Ga2AsN in Cm
functional: HSE06@PBE
theoretical band gap: 1.19 eV

AlIr in R-3m
functional: LDA
volume: 13.8 Å³ per atom

LiNbO2 in P63/mmc, P substituting for O, 1 in 16
functional: r2SCAN+D3(BJ)-ATM
substitution energy: 6.45 eV

Zn3STe2 in Cm
functional: GLLB-SC
theoretical band gap: 1.19 eV

Cs2Sn2Cl3Br3 in Amm2
functional: SCAN
electron effective mass: 0.21 electron masses

zinc-blende iron mononitride, (110) facet, 10.3 Å thick film
functional: LDA
remark: doubtful
work function: 5.48 eV

Cd3Br4Cl2 in P-1, sheet, 1 ML
functional: r2SCAN+D4
remark: doubtful
hole mass (harmonic mean over directions): 1.441 m_e

quartz (silica) in P3221, (0001) facet, 5.4 Å thick film
functional: PBE+D3(BJ)
electron affinity: 4.25 eV
measured: SiO2 (amorphous): electron affinity = 0.9 eV (298 K)

Sr2HfTiO6 in I4/m, (100) facet, 5.7 Å thick film
functional: PBE+U
ionization energy: 4.94 eV

ordered Cs0.5K0.5Cl in P4/mmm
functional: LDA
mean electronic relative permittivity: 2.996
long-wavelength refractive index (mean over directions): 1.731
birefringence (extraordinary less ordinary index): 0.006

Ta3WN4 in P-6m2, O_{N} center (next to 3 Ta and 3 W), 25% O-doped
functional: SCAN
density of states within about 0.4 eV of the Fermi level: 0.211 states/eV per atom

In5GaBAlP8 in Pm
functional: PBEsol
volume: 22.1 Å³ per atom

rock-salt zirconium nitride in Fm-3m, (110) facet, 6.4 Å thick film
functional: AM05
remark: doubtful: it includes the strain energy of another functional's geometry
surface energy: 2.98 J/m²

ordered Ta0.5Nb0.5C in P-6m2, (11-20) facet, 3.7 Å thick film
functional: r2SCAN
work function: 3.96 eV

magnesium plumbide in P-3m1, (10-10) facet, 5.9 Å thick film
functional: r2SCAN
density of states within about 0.2 eV of the Fermi level: 0.349 states/eV per atom

Mg5Au in R32, Cu_{Au} center, 1/4 substitution
functional: rVV10
remark: doubtful: it includes the strain energy of another functional's geometry
substitution energy: 1.31 eV